Compound; Case; Theory; WBI(V–NH3); V–O(oxo) Wiberg bond order; Bond order between vanadium and coordinated OH⁻ from Wiberg analysis; Smallest Wiberg bond order among the V–OH2 bonds; WBI_max(V–OH₂)
aqueous [VO(NH3)(OH)(H2O)3]⁺; distorted octahedral, doublet; ωB97M-V/SMD//B3LYP-D4 with no outer waters; 0.41; 2.01; 0.71; 0.16; 0.29